Q: What does MACE-MPA-0 (machine-learned potential) give for PbTiO3 (I4/mcm)?
A: The energy of formation is -2.43 eV per atom.
Experiment gives PbTiO3 (distorted CaTiO3 type, P4mm) a formation enthalpy of -286.5 kcal/mol (298 K).

Q: What does revTPSS give for cubic intermetallic LuAu₂In (Fm3̄m, #225) (remark: doubtful: it includes the strain energy of another functional's geometry)?
A: The energy of formation is -0.70 eV per atom.